{"compound": "Hf₃Si", "space_group": "Cmcm, orthorhombic", "method": "HSE06", "calculated band gap [eV]": 0.00}
{"compound": "ordered Cs₀.₅K₂.₅P", "space_group": "P3m1, trigonal", "method": "revPBE0", "calculated band gap [eV]": 1.45}